DFT results

the Ir Σ3(111) grain boundary with S substituted at the loose site (2× supercell) was studied in PET-MAD (a learned potential), where its GB segregation energy E_seg per defect equals -1.21 eV and its grain-boundary free volume equals 1.19 Å.

a Σ17(223) boundary in copper with one Si atom inserted in cavity 1 and another in cavity 2 was studied in PET-MAD (a learned potential), where its GB segregation energy E_seg per defect equals -0.0293 eV, its grain-boundary energy γ_GB equals 0.677 J/m² and its grain-boundary free volume equals 1.02 Å.

a Σ3(112) twin boundary in W with P occupying interstitial position 1 was studied in r2SCAN, where its GB segregation energy E_seg per defect equals -1.05 eV, its grain-boundary free volume equals 1.01 Å and its grain boundary specific resistivity equals 1.301 fΩ m².

Within PET-MAD (a learned potential), the Ru (10-12) GB with S at interstitial site 1 and at the large- and small-volume substitutional sites is found to have a GB segregation energy E_seg per defect of -0.947 eV, a grain-boundary energy γ_GB of -1.91 J/m² and a grain-boundary free volume of 3.84 Å.

Within PET-MAD (a learned potential, grain ang: 18, relaxed ang: 13), a (10-12) grain boundary in Ru with interstitial O at site 1 and substitutional O at the loose site is found to have a GB segregation energy E_seg per defect of -1.16 eV, a grain-boundary energy γ_GB of -1.43 J/m² and a grain-boundary free volume of 1.13 Å.

a Σ3(112) grain boundary in Mo with its roomy atom taken out and its tight atom taken out, in a 2-fold cell was studied in PET-MAD (a learned potential), where its GB segregation energy E_seg per defect equals -0.594 eV, its grain-boundary energy γ_GB equals 3.28 J/m² and its grain-boundary free volume equals 0.566 Å.

Within r2SCAN, a Σ3(111) grain boundary in W with its roomy atom taken out and its tight atom taken out is found to have a GB segregation energy E_seg per defect of -3.42 eV, a grain-boundary energy γ_GB of 2.70 J/m², a grain-boundary free volume of 0.325 Å and a grain boundary specific resistivity of 1.275 fΩ m².

Within PET-MAD (a learned potential), a W Σ3(112) grain boundary with C at interstitial site 1 (2-fold supercell) is found to have a GB segregation energy E_seg per defect of -1.78 eV and a grain-boundary free volume of 0.308 Å.

a Σ13(510) grain boundary in Cu with C in hole 2 and C for its roomy atom was studied in PET-MAD (a learned potential), where its GB segregation energy E_seg per defect equals -1.04 eV, its grain-boundary energy γ_GB equals -0.0954 J/m² and its grain-boundary free volume equals 0.851 Å.

Within r2SCAN (VASP, on a learned potential's structure, coarse mesh), the Ir Σ11(113) grain boundary with H at interstitial sites 1 and 2 and P substituted at the tight site is found to have a GB segregation energy E_seg per defect of -0.599 eV and a grain-boundary energy γ_GB of -1.71 J/m².

Within PET-MAD (a learned potential, grain ang: 18, relaxed ang: 13), a Σ9(221) boundary in copper with oxygen occupying interstice 1 in a simulation cell 3 times the base size is found to have a GB segregation energy E_seg per defect of -0.918 eV and a grain-boundary free volume of 0.339 Å.

the Ru (11-22) GB co-doped with C (interstitial position 2) and S (large-volume substitutional position) was studied in PET-MAD (a learned potential), where its GB segregation energy E_seg per defect equals -0.385 eV, its grain-boundary energy γ_GB equals 0.0144 J/m² and its grain-boundary free volume equals 0.944 Å.

a Σ17(530) grain boundary in W (structure 2) with B at interstitial site 1 and C at interstitial site 2 was studied in r2SCAN (our DFT code, on a learned potential's structure, coarse mesh), where its GB segregation energy E_seg per defect equals -3.73 eV and its grain-boundary energy γ_GB equals -1.13 J/m².

Within PET-MAD (a learned potential), a Σ13(510) grain boundary in Mo with O in hole 1 and O for its tight atom is found to have a GB segregation energy E_seg per defect of -2.16 eV and a grain-boundary free volume of 0.743 Å.

a (10-11) grain boundary in Ru with B in hole 2 and B in hole 3 was studied in PET-MAD (a learned potential), where its GB segregation energy E_seg per defect equals -1.05 eV and its grain-boundary free volume equals 1.02 Å.

Within PET-MAD (a learned potential), a Σ3(112) boundary in tungsten, modeled in a 2-fold cell, with interstitial C in void 1, interstitial B in void 3 and S substituting for W at the roomy site is found to have a GB segregation energy E_seg per defect of -1.62 eV and a grain-boundary free volume of 1.10 Å.

Within r2SCAN (VASP, on a learned potential's structure, mesh ang: 32), a Σ11(113) grain boundary in Mo with B in hole 1 is found to have a GB segregation energy E_seg per defect of -3.52 eV and a grain-boundary energy γ_GB of 0.308 J/m².

a (20-23) grain boundary in Ru (structure 2) with a vacancy at the tight site in a 3-fold supercell was studied in PET-MAD (a learned potential), where its GB segregation energy E_seg per defect equals -0.874 eV, its grain-boundary energy γ_GB equals 1.90 J/m² and its grain-boundary free volume equals 0.251 Å.

Within r2SCAN, a (21-30) grain boundary in ruthenium with carbon occupying interstitial position 1 is found to have a GB segregation energy E_seg per defect of -1.49 eV, a grain-boundary energy γ_GB of 1.09 J/m² and a grain-boundary free volume of 0.350 Å.

the Ir Σ5(210) GB with interstitial N (site 1) in a 2× supercell was studied in PET-MAD (a learned potential), where its GB segregation energy E_seg per defect equals -0.101 eV, its grain-boundary energy γ_GB equals 1.33 J/m² and its grain-boundary free volume equals 0.522 Å.

Within r2SCAN, a Σ5(310) molybdenum grain boundary with sulfur occupying interstitial position 1 is found to have a GB segregation energy E_seg per defect of -2.78 eV, a grain-boundary energy γ_GB of -0.997 J/m², a grain-boundary free volume of 0.795 Å and a grain boundary specific resistivity of 1.407 fΩ m².

a Σ5(310) grain boundary in Cu with a vacancy at the tight site was studied in r2SCAN, where its GB segregation energy E_seg per defect equals -0.452 eV, its grain-boundary energy γ_GB equals 1.54 J/m², its grain-boundary free volume equals 0.461 Å and its grain boundary specific resistivity equals 0.1644 fΩ m².

Within r2SCAN, a Σ5(210) grain boundary in Rh with Cl for its roomy atom is found to have a GB segregation energy E_seg per defect of -2.13 eV, a grain-boundary energy γ_GB of -0.641 J/m², a grain-boundary free volume of 1.69 Å and a grain boundary specific resistivity of 0.6647 fΩ m².

a Σ7(123) grain boundary in W with O in hole 1 and O in hole 3, in a 2-fold cell was studied in PET-MAD (a learned potential), where its GB segregation energy E_seg per defect equals -3.10 eV and its grain-boundary free volume equals 0.452 Å.